DFT results

Q: What does HSE06 give for a (010)-oriented surface of Rb3LuF6 (C2/m) (film 13.1 angstroms in thickness)?
A: The nearest-neighbor distance averaged over all atoms is 2.319 Å, the slab thickness between the outermost nuclei is 12.16 Å and the shortest nearest-neighbor distance is 2.083 Å.

Task: estimate the LDA result for Sc3TiN4 (Cmmm).
Answer: N(E) within ~0.4 eV of E_F 0.193 states/eV per atom

Q: What does r²SCAN+D3(BJ) give for Pt3S2Se2Te2 (P3m1)?
A: The lattice constant a is 3.782 Å and the unit-cell parameter c is 15.46 Å.

Q: What does HSE06 give for GaAsS3Se (P1)?
A: The calculated widest band gap in the vicinity of the Fermi level is 2.498 eV and the calculated energy gap between occupied and unoccupied states is 2.498 eV.

Task: estimate the r²SCAN+D3(BJ) result for a neutral Ta vacancy in TaOCl2Br (C2/m) (30-atom cell).
Answer: maximum host-atom displacement Δr_max 2.354 Å

Task: estimate the HSE06 result for Al on the Zn site (3-fold site) in MgZn2WO6 (R3) (1 of 8 replaced).
Answer: calculated widest band gap in the vicinity of the Fermi level 3.571 eV, calculated energy gap between occupied and unoccupied states 0.258 eV, total spin moment per cell 1 Bohr magnetons and largest atomic spin magnetic moment 0.176 Bohr magnetons

Q: What does r2SCAN give for a neutral missing Ni atom (site 1 of 5) in MoNi14Ga (P4/mmm) (32-atom supercell)?
A: The N(E) within ~0.4 eV of E_F is 0.939 states/eV per atom, the spin polarisation of the electronic states near the Fermi level is -56.10 %, the total spin moment per cell is 11.88 Bohr magnetons and the largest atomic spin magnetic moment is 0.973 Bohr magnetons.

Task: estimate the HISS result for Ce substituting for Sc in 2H-ScCuO2 (P63/mmc) (1 in 8) (remark: doubtful).
Answer: calculated widest band gap in the vicinity of the Fermi level 3.295 eV
When undoped ScCuO2 (phase not stated) is measured, the optical gap is 3.3 eV.

Q: What does PET-OMat-S (machine-learned potential) give for CaLa2Au6 (P6/mmm)?
A: The ΔE_f is -0.79 eV/atom.

Q: What does PBEsol give for Ti4VGa3 (I4/mcm) (remark: without LO-TO splitting)?
A: The top zone-centre optical mode is 317 1/cm.

Task: estimate the r²SCAN+rVV10 result for Fe3Si4 (C2/m).
Answer: V/N 13.0 Å^3/atom

Q: What does HSE03 give for Pd4Ag5 (C2/m)?
A: The N(E) within ~0.4 eV of E_F is 0.257 states/eV per atom.